Computed values

Calculations on a B_In-H_i pair in zinc-blende indium(III) phosphide (charge -1, C3v symmetry) with RPBE at r2SCAN's lattice (remark: the defect has a further local mode, which wasn't calculated) yield a B-H bond distance at the defect in the 64-site cell with one k-point of 1.217 Å.